First-principles data

a-InGaZnO$_{4}$ (low density, 4.75 g/cc), O atom (bonded to 2 In, 1 Ga and 1 Zn at 1.87 to 2.39 Å), defect-free, quenched sample 7 by r2SCAN with semicore states (remark: such values missed their lab check; a learned potential made the glass) -> C_Q(¹⁷O) 4.32 MHz
monoclinic ordered Sc$_{0.125}$Al$_{0.875}$N (space group Cm), substitutional magnesium on the aluminum site (MgAl), an ordered alloy, on the 2a site with 4 N neighbours at a mean 1.91 Å, with the pure elements as reservoirs by r2SCAN with HSE06 band edges (remark: not checked against measurements) -> formation energy with the Fermi level at midgap 1.65 eV, favoured charge state with the Fermi energy at the middle of the band gap -1 e
orthorhombic ZrSi (space group Cmcm), jump of one matrix silicon atom into an adjacent vacant silicon site, 2.44 Å jump with fractional vector 0, -0.16, -0.5 by DFT (PBEsol) (remark: not checked against measurements) -> migration barrier 0.70 eV
gas-phase reaction SiCl3(CH2CH2CH3) + SiH3NHSiH3 → SiCl2(N(SiH3)2)(CH2CH2CH3) + HCl, second reactant: a molecular model of an imide bridge; surface modeled: silicon nitride by r2SCAN-D4//ωB97X-D3(BJ) (remark: not checked against measurements; part of the path wasn't followed, so the barrier may be higher) -> ΔH‡ (298 K, singlet path, vs. separated reactants) 70.0 kJ/mol
elementary step cyclo[C(CH)CHCHCHCH]* → cyclo[C(C)CHCHCHCH]* + H* on the Ru(0001) surface by optB88-vdW//rev-vdW-DF2 (remark: not checked against measurements) -> ΔE$_{rxn}$ (species adsorbed separately) -0.22 eV
hydroxylated α-Al$_{2}$O$_{3}$(0001) slab carrying 15.3 bridging OH groups per square nanometer of surface, F atom (bonded to Nb; accepting an H bond from O; one of 5 alike) of intact adsorbed NbF5, coverage 0.73 per nm² by HSE06 ΔSCF on r2SCAN+rVV10 geometries (remark: not checked against measurements; a bond of the surface opens; less sure, as electrons probably drifted into a level that the hole pulls down) -> F 1s XPS chemical shift with respect to the F atom of gas-phase NbF$_{5}$ that is bound to Nb and lies 1.84 Å from its non-hydrogen neighbour -3.23 eV
gas-phase reaction GeH3Me → GeH3 + Me by PBE0-D3(BJ) -> bond-breaking enthalpy at 298 K 319.9 kJ/mol, entropy of reaction at 298 K and 1 bar 155 J/(mol K)
polar orthorhombic (Pca21) Hf0.5Zr0.5O2 with Ga on 6.25% of the cation sites and compensating vacancies on 1.56% of the O sites, stress-free, one quasi-random Hf15Zr15Ga2O63 cell, uniform polarization reversal with oxygen crossing the cation planes, through Pbcm by r2SCAN+rVV10 -> cell volume per cation at the saddle point 32.52 Å^3, calculated VBM–CBM gap (at the transition state) 3.8 eV
ethylcyclopentadiene dehydrogenation (EtCpH* → EtCp* + H*) on Ni(111), EtCpH: 1-ethylcyclopentadiene by RPBE//rev-vdW-DF2 (remark: not checked against measurements) -> ΔE$_{rxn}$ (species adsorbed separately) -0.64 eV
free-standing 2H-MoSe$_{2}$ monolayer with an adsorbed Al atom by r2SCAN+rVV10 (remark: depends on the cell's size; not checked against measurements) -> binding energy of the free neutral atom to the sheet (positive if bound) 1.44 eV
orthorhombic NiSi (space group Pnma), Co$_{i}$ diffusion, axes b < a < c by r2SCAN meta-GGA -> Bader charge on Co in the most stable configuration -0.68 e, m_Co, lowest-energy state 0.0 μB, relaxation volume in the lowest-energy state 12.0 Å^3, shortest Co-Si distance in the lowest-energy state 2.22 Å, shortest Co-Ni distance in the lowest-energy state 2.32 Å
2H-WSe$_{2}$ (space group P6$_{3}$/mmc), tungsten–selenium divacancy (VW–VSe), 2H polytype, at the measured lattice, charge 0, atom: Se with 3 W at 2.45 to 2.56 Å, 3.2 Å from the defect by r2SCAN ΔSCF (remark: such values missed their lab check, which had only other elements) -> binding-energy shift of the Se 3d photoemission peak from its position in the defect-free material 0.23 eV, initial-state component of the selenium 3d XPS chemical shift, referenced to the defect-free host 0.27 eV, final-state term of the Se 3d CLS (referenced to the defect-free bulk) -0.04 eV
AlN (10-10) surface, bare before adsorption, with 19.4 × 10¹⁴ H atoms/cm² adsorbed, 0.93 nm² cell by r2SCAN+rVV10 (remark: a rebuilt layer, which a real surface needn't reach; from a provisional projection) -> initial-state average ICOHP of the back bonds to N left unbroken, for surface Al that gains 1 added H neighbors -6.41 eV, mean ICOHP per intact Al–N back bond in the modified surface, surface Al carrying 1 added H -5.21 eV
bare copper(111), reaction [C6H5S]* + HfCl4 → Cl* + [C6H5S]HfCl3 at a full inhibitor layer of benzenethiol (bound by PhSH → C6H5S* + ½ H2; 5.4 per nm²), less one molecule per cell,, 1.48 nm² cell, gas at 10 Pa by transition-state theory on r2SCAN+rVV10 (remark: not checked against measurements; from a constrained structure, not a true saddle; the products lie above the transition state; the top may be a constrained point on the way into the layer; with estimated vibrations) -> activation energy for reaction out of the adsorbed state from the Arrhenius equation at 250 °C 0.78 eV, lg(A/s⁻¹) for the forward reaction of the adsorbed reactant, T = 250 °C 12.7, lg(k/s⁻¹) for the reaction starting from the adsorbed state, 250 °C 5.3, log10 of the fraction of impinging molecules that react at 250 °C -9.1
the transition state of the gas-phase reaction Al(CH3CH(CH3)O)(CH3)2 + cyclo[NHSiH2NHSiH2] → Al(NHSiH2NHSiH2CH3)(CH3CH(CH3)O)(CH3), singlet path; second reactant: a molecular model of a silazane ring of two Si; surface modeled: silicon nitride by ωB97X-D3(BJ) -> r(Si–C) for the bond being formed 2.29 Å, MBO(Si···C) for the bond being formed 0.52
Si, substitutional nitrogen next to substitutional boron (NSi–BSi), charge -1, C3v symmetry, atom: the defect's B, with 3 Si as neighbours by r2SCAN meta-GGA -> maximum eigenvalue of the atom's 3×3 on-site Hessian block (all other atoms frozen) 17.0 eV/Å², self-force constant along the middle principal axis with the rest of the lattice frozen 16.6 eV/Å², on-site IFC (softest axis, other atoms fixed) 3.93 eV/Å²
pristine β-Si$_{3}$N$_{4}$(0001), N atom (bonded to H and 2 C, and to Si of the surface; donating an H bond to N) of intact adsorbed HNMe2, coverage 0.67 per nm² by r2SCAN+rVV10 (remark: the surface is metastable, as it has a lower form) -> d_N-H 1.05 Å, d_N-C 1.49 Å, nitrogen–silicon bond distance to the surface 1.88 Å, H-bond distance between its own H and the accepting N atom 1.75 Å, height relative to the topmost heavy atom of the surface before adsorption 1.3 Å
amorphous Si2N2O, reaction Si-O + H2O → Si-OH + H-O of one molecule with one Si-O bond, at one 1.64 Å bond picked as typical, with the attacked Si bonded to 1 O and 3 N, and the leaving O to 2 Si at an angle of 114° to the bond by transition-state theory on r2SCAN+rVV10 (remark: not checked against measurements; a learned potential made the glass; other bonds change too; includes the molecule's move from another atom, where it may react more easily; the attacked bond doesn't fully break; no tunnelling or back reaction) -> log10 prefactor (s⁻¹, incl. ZPE term, 25 °C) 14.7, lg k at 400 °C (rate constant k in s⁻¹, reactant molecule already beside the bond) -2.1, log10 prefactor (s⁻¹, incl. ZPE term, 400 °C) 13.8, lg k at 900 °C (rate constant k in s⁻¹, reactant molecule already beside the bond) 4.5, log10 prefactor (s⁻¹, incl. ZPE term, 900 °C) 13.6
an O vacancy holding one H in amorphous In-Ga-Zn oxide (In:Ga:Zn = 1:1:4), charge -1, with H bonded to Zn at 1.57 Å, In at 2.02 Å, and 2.36 Å from the nearest O by r2SCAN meta-GGA (remark: a learned potential made the glass; this method's wavenumbers just missed their lab check) -> harmonic ν$_{max}$ of H 1786 cm-1, Bader charge of H -0.43 e
gaseous Cu(NMe2)2, name: bis(dimethylamido)copper by ωB97M-V without VV10//ωB97X-D3(BJ) -> molecular dipole moment 0.00 D
the reaction CF2CCHC(CF2)O* → CFCCHC(CF2)O* + F* on Al-terminated θ-CuAl2(001) by harmonic transition-state theory on optB88-vdW//rev-vdW-DF2 (remark: the same calculation in rev-vdW-DF2 missed its lab check on barriers) -> base-10 logarithm of the forward reaction rate constant in s⁻¹ at 200 °C 11.2, base-10 logarithm of the forward reaction rate constant in s⁻¹ at 300 °C 11.4, base-10 logarithm of the forward reaction rate constant in s⁻¹ at 400 °C 11.6, log10 k$_{b}$ (s⁻¹ per site, unit coverages) at 300 °C -7.0
orthorhombic TiSi$_{2}$ (space group Cmcm), off-center F_Si, the 4c Si site whose nearest neighbor is Si at 2.38 Å by RPBE + defect scattering theory (remark: not checked against measurements) -> isotropic average of the dilute-limit defect resistivity per at.% 62.2 μΩ cm per at.%
gaseous GeF2(NH2), name: amidodifluorogermanium by r2SCAN-D4//ωB97X-D3(BJ) (remark: not checked against measurements) -> vertical ionisation energy (VIE) 9.57 eV, adiabatic ionization energy 8.62 eV, electron affinity at the fixed neutral geometry 1.80 eV, EA_adiab 2.63 eV, anion vertical detachment energy 3.33 eV
AcOOH-mediated oxidation of the silicon model compound SiH$_{2}$(OH)–Si(SiH$_{3}$)$_{3}$ at its Si–Si bond in water, 3 further explicit waters, etchant at 1 mol/L, multistep oxidation by PBE0-D3(BJ)/SMD//B3LYP-D4 (remark: this method missed its lab check; in ωB97M-V/SMD it lies below a neighboring minimum, so is no barrier from that side) -> Gibbs free energy difference ΔG at 25 °C of transition state 1 (Si-O formation accompanied by H transfer) with respect to the sum of the isolated reactants 63.6 kJ/mol